First-principles data

[DFT-r2SCAN] LiNpN2 (No. 141): volume = 13.0 Å3/atom
[DFT-r2SCAN] HfTiZn2In (No. 38): size of the Ti NMR quadrupolar coupling CQ = 23.8 MHz, maximum titanium nuclear quadrupole resonance (NQR) frequency = 4.93 MHz, electric field gradient Vzz at In = 9.63 ×10²¹ V/m², asymmetry parameter η of the In EFG tensor = 0.85, size of the In NMR quadrupolar coupling CQ = 180 MHz, maximum indium nuclear quadrupole resonance (NQR) frequency = 28.1 MHz
[DFT-HSE06] C4H14F5N2Sc (No. 72): calculated minimum direct band gap = 8.82 eV, calculated Eg (with SOC) = 8.81 eV
[DFT-r2SCAN] Ti4AuSbN2 (P-6m2): NN Ti–N separation = 2.10 angstrom, NN Ti–Au separation = 2.84 angstrom, NN Ti–Sb separation = 2.85 angstrom
[r2SCAN+rVV10] C7H5ON (No. 2): DOS effective mass md* of the conduction band = 3.2 m_0, conduction band effective density of states Nc at 300 K = 1.4e+20 cm^-3, gap to the next-higher conduction band = 0.17 eV, hole effective mass = 17 m_0, m*_DOS,h = 12 m_0, effective density of states at the valence band edge at 300 K = 1e+21 cm^-3
[r2SCAN+rVV10] BaAu2BiP (No. 11): interband ε2 at 3 eV = 12, interband ε2 at 5 eV = 6.9
[DFT-r2SCAN] zircon-type thulium vanadate: me* = 1.20 m_0
[r2SCAN+rVV10] K6SrBr8 (No. 225): formation energy per atom = -2.06 eV per atom